First-principles data

Compound, Symmetry, Case, Functional, Remark, Result
tetragonal TaP(001)/tetragonal Ba₂Nb₅O₉(001) interface, -, -, r2SCAN+rVV10, the work of separation and contact potential missed their lab checks, work of separation (WoS) 0.98 J/m2; shortest nearest-neighbor distance across the interface 2.69 angstrom; work function of TaP minus that of Ba₂Nb₅O₉ 1.34 eV
La4Ir2F, Fd-3m, 193Ir Mössbauer spectrum, r²SCAN, -, Ir quadrupole splitting 0.14 mm/s; Vzz(Ir) 0.93 ×10²¹ V/m²; Ir quadrupolar asymmetry parameter ηQ 0.00
Nb₂Ba₂O₇, "Cmc2₁, orthorhombic", "Ba self-interstitial, in the growth that favours it most", r2SCAN with HSE06 band edges, -, defect formation energy at mid-gap 0.30 eV
Mn₂TiB₄, "Immm, orthorhombic", -, r2SCAN+SOC, -, Ti orbital magnetic moment (spin quantization axis along a) -0.010 μ_B; Mn orbital magnetic moment (spin quantization axis along a) 0.016 μ_B; orbital magnetic moment of manganese with spins along the b axis 0.018 μ_B
tetragonal NbP(001)/hexagonal BaAgSb(101̄0) interface, -, -, r2SCAN+rVV10, -, interface dipole (ID) 0.89 eV
D8m pentatungsten trisilicide, -, S in dilute solid solution, r²SCAN, it replaces W; with a chemical potential of 0.0 eV for the replaced atom, enthalpy of solution from the pure element 1.51 eV
Ga₂GeTe, "I4̄2d, tetragonal", Te vacancy, HSE06, -, (0/2+) level relative to the valence band maximum 0.30 eV; (0/2+) level's depth below the conduction band minimum 0.83 eV
Al₄Au₂Pd₃, "C2/m, monoclinic", 197Au Mössbauer effect, r²SCAN, -, Au quadrupole splitting -0.21 mm/s; Vzz(Au) -1.96 ×10²¹ V/m²; Au quadrupolar asymmetry parameter ηQ 0.20